DFT results

Sc<sub>3</sub>MgCa<sub>3</sub>Se<sub>8</sub> (R-3m, rhombohedral)
functional: DFT (r2SCAN)
reflectance at a wavelength of 450 nm: 26 %
reflectance at a wavelength of 550 nm: 21 %
reflectance at a wavelength of 633 nm: 18 %
reflectance at a wavelength of 650 nm: 18 %

Ca<sub>5</sub>GeBr<sub>12</sub> (C2/m, monoclinic)
functional: r2SCAN+rVV10
CB effective mass m<sub>n</sub>* within the layers: 1.7 mₑ
DOS effective mass m<sub>d</sub>* of the conduction band: 2.1 mₑ
effective density of states in the conduction band at 300 K: 7.5e+19 cm⁻³
energy distance from the lowest conduction band to the next: 0.29 eV
m<sub>h</sub>*: 5.4 mₑ
intralayer hole effective mass: 4.3 mₑ

C<sub>16</sub>H<sub>10</sub>CrO<sub>6</sub>S (P2<sub>1</sub>/m, monoclinic)
functional: r2SCAN+rVV10
DOS effective mass m<sub>d</sub>* of the conduction band: 20 mₑ
effective density of states in the conduction band at 300 K: 2.3e+21 cm⁻³
energy distance from the lowest conduction band to the next: 0.00 eV
m<sub>h</sub>*: 9.0 mₑ
hole DOS effective mass: 6.4 mₑ
effective valence band density of states (300 K): 4.1e+20 cm⁻³

NiP<sub>2</sub>O<sub>7</sub> (P-1, triclinic)
functional: r2SCAN+U
single-crystal elastic constant C24: 5.4 GPa
single-crystal elastic constant C25: 7.4 GPa
single-crystal elastic constant C26: -13.3 GPa
single-crystal elastic constant C34: 1.4 GPa
single-crystal elastic constant C35: 15.9 GPa
single-crystal elastic constant C36: -0.6 GPa

Ca3Au4In4 (Immm)
functional: DFT (r2SCAN)
incompressibility: 69 GPa

Rb<sub>2</sub>HgHF<sub>6</sub> (C2/m, monoclinic)
functional: DFT (r2SCAN)
minimum H–F interatomic distance: 1.15 angstrom
minimum Hg–F interatomic distance: 2.05 angstrom
minimum Rb–F interatomic distance: 2.86 angstrom

Ta<sub>4</sub>ScC<sub>4</sub> (I4/m, tetragonal)
functional: DFT (r2SCAN)
small-sphere absorption in water over the 400–700 nm range: 16 μm²/μm³
small-sphere absorption in water over the 700–1350 nm range: 5.0 μm²/μm³

ReK<sub>2</sub>F<sub>6</sub> (P4<sub>2</sub>/mnm, tetragonal)
functional: DFT (r2SCAN)
energy separation to the next valence band of the same spin: 0.00 eV

In<sub>3</sub>Pt<sub>4</sub>Sr<sub>2</sub> (Cmce, orthorhombic)
functional: DFT (r2SCAN)
imaginary part of the interband dielectric function at 3 eV: 9.6
imaginary part of the interband dielectric function at 5 eV: 5.5

AuRuNb (Cmcm, orthorhombic)
functional: DFT (r2SCAN)
product of resistivity and electron mean free path along the least favourable axis: 49.6 ×10⁻¹⁶ Ω m²

RuNb<sub>3</sub>Ti<sub>2</sub> (P6<sub>3</sub>/mmc, hexagonal)
functional: DFT (r2SCAN)
spectral position of the reflectivity minimum: 450 nm
dip reflectance: 54 %

Ir<sub>2</sub>Rh<sub>5</sub>Fe<sub>2</sub> (P-1, triclinic)
functional: DFT (r2SCAN)
density of electronic states at ε<sub>F</sub>: 1.05 per eV per atom